Calculated properties

Formula; Space group; System; Method; Remark; Isotropic ⁷³Ge hyperfine constant [MHz]; Uniaxial part (A∥ − A_iso)/2 of the Ge-73 hyperfine tensor [MHz]
rutile GeO2; P4_2/mnm; Zn substitutional on Ge, charge +1, spin 3/2, about C2h symmetry, nucleus: Ge with 6 O at 1.82 to 1.93 Å, 1.93 Å from the atom with the most spin, mean of 2 alike; r²SCAN on HSE06 geometries; the isotropic part lacks core polarization; 5.00; -0.08
Ge; -; H at an interstitial site, at the measured lattice, charge 0, spin 1/2, about D3d symmetry, nucleus: Ge with 4 Ge at 2.44 to 2.45 Å, 7.66 Å from the atom with the most spin, mean of 6 alike; PBEsol on HSE06 geometries; "this charge is never the stable one; probably depends on the cell's size; the isotropic part lacks core polarization"; -9.23; -0.02